Computed values

InGaZnO₄ (amorphous, low density, 5.53 g/cm³), O atom (bonded to 2 In, 1 Ga and 1 Zn at 1.85 to 2.24 Å), defect-free quenched configuration #7; r2SCAN with semicore states (remark: such values missed their lab check; a learned potential made the glass); ¹⁷O quadrupolar coupling constant C_Q 3.45 MHz